Simulation summary

Task: estimate the DFT (PBEsol) result for the (100) surface of V7Pt [I4/mmm] (4.2 Å film).
Answer: DOS near EF (about ±0.2 eV) 1.636 states/eV per atom

Q: What does optB86b-vdW give for a P-for-C substitution (P_C) in PbCO2Cl [C2/m] (sublattice concentration 1/8) (remark: doubtful: it includes the strain energy of another functional's geometry)?
A: The ΔE_sub is 0.2 eV.

Q: What does hybrid DFT (HSE06) give for a neutral Ge-site vacancy (V_Ge) in La5SnGe2 [Fmmm] (32-atom cell, μi = μi(pure element)) (remark: doubtful: it includes the strain energy of another functional's geometry)?
A: The E_f is 2.9 eV.

Task: estimate the DFT (PBEsol) result for neutral interstitial H (H_i) in TaMn2Ga [Fm-3m] (32-atom cell, μi = μi(pure element)).
Answer: E_f 0.4 eV

Q: What does r2SCAN+rVV10 give for HfPt2Ni [P4/mmm]?
A: The DOS near EF (about ±0.4 eV) is 0.242 states/eV per atom.

Task: estimate the MGGAC result for a neutral Ag interstitial in RbAgI2 [I-4m2] (36-atom cell) (remark: doubtful: the moment doesn't fit the electron count, so bands are partly filled on this k-mesh).
Answer: net magnetic moment of the simulation cell (spin only) 0.810 Bohr magnetons and max. atomic spin moment ms 0.226 Bohr magnetons

Q: What does DFT (PBEsol) give for a neutral Co-on-Si antisite (Co_Si) (site 2 of 3) in Ca2CoPt3Si4 [P-4m2] (30 atoms/cell) (remark: doubtful)?
A: The net magnetic moment of the simulation cell (spin only) is 2.576 Bohr magnetons.

Experiment gives Pd (fcc, Fm-3m) a mean surface energy of 2.1 J/m².
Task: estimate the r2SCAN+SOC result for the (311) surface of face-centered cubic Pd (3.5 Å thin film) (remark: doubtful: it includes the strain energy of another functional's geometry).
Answer: surface energy γ 1.8 J m-2

Task: estimate the HSE06+D3(BJ) result for a neutral Se-on-Cl antisite (Se_Cl) in SbSeCl [P2_1/m] (24-atom cell, μi = μi(pure element)) (remark: doubtful: it includes the strain energy of another functional's geometry).
Answer: E_f 1.6 eV

Q: What does DFT (r2SCAN) give for a Co-for-Ir substitution (Co_Ir) (site 2 of 2) in TaIr [Pmma] (sublattice concentration 1/12)?
A: The DOS near EF (about ±0.4 eV) is 0.754 states/eV per atom.

Task: estimate the DFT (r2SCAN) result for the (10-10) surface of MAX-phase V2GaC (5.0 Å thin film).
Answer: surface energy γ 2.8 J m-2

Q: What does r2SCAN+SOC give for Sn3GeSi2 [Cm]?
A: The DOS near EF (about ±0.4 eV) is 0.057 states/eV per atom.

Q: What does DFT (r2SCAN) give for a neutral Cu vacancy in TiCuSb [I4/mmm] (30-atom cell)?
A: The average outward relaxation of the first-neighbor shell around the defect is 0.004 angstrom and the maximum change in position of a host atom is 0.111 angstrom.

Q: What does MACE-MPA-0 (machine-learned potential) give for Ir4Co6NiPtAl4 [Fmmm]?
A: The formation enthalpy is -0.3 eV per atom.

Q: What does DFT (r2SCAN) give for a neutral Mg-on-Au antisite (next to 6 Au, 1 Ga and 7 Mg) in Mg5Au6Ga [C2/m] (24-atom cell) (remark: doubtful)?
A: The DOS near EF (about ±0.4 eV) is 0.304 states/eV per atom.

Task: estimate the SCAN result for Zr2N2Te [P-3m1].
Answer: DOS near EF (about ±0.4 eV) 0.108 states/eV per atom

Task: estimate the HISS result for the (001) surface of HfTa5W6 [Immm] (20.5 Å thin film).
Answer: calculated E_gap 0.0 eV

Task: estimate the DFT (r2SCAN) result for PdAl4Si [I4_1/amd].
Answer: DOS near EF (about ±0.4 eV) 0.246 states/eV per atom

Task: estimate the hybrid DFT (HSE06) result for a Ge-for-B substitution (Ge_B) (site 1 of 2) in Ga2AlB2As5 [Cm] (sublattice concentration 1/12) (remark: doubtful: it includes the strain energy of another functional's geometry).
Answer: ΔE_sub 0.5 eV

Q: What does DD-r2SCANH give for a Te-for-Br substitution (Te_Br) (site 2 of 2) in Cs4HClBr2 [P2/m] (sublattice concentration 1/8) (remark: doubtful)?
A: The calculated largest energy gap near the Fermi level is 3.101 eV.

Task: estimate the DFT (PBEsol) result for the (100) surface of Fr2NbSeBr5 [I4mm] (7.6 Å thin film).
Answer: conduction band minimum below the vacuum level 4.5 eV

Q: What does r2SCAN+rVV10 give for the (001) surface of GeO2 [C2/m] (10.5 Å thin film)?
A: The ionisation energy is 8.7 eV.

Q: What does PET-MAD-S 1.6 (machine-learned potential) give for BeZnTe2 [Pmc21] (remark: without LO-TO splitting)?
A: The ω_max(Γ) is 453 cm⁻¹.

Q: What does SevenNet-0 (machine-learned potential) give for a neutral F-site vacancy (V_F) in YBiO2F2 [P-4m2] (24-atom cell, μi = μi(pure element))?
A: The E_f is 4.6 eV.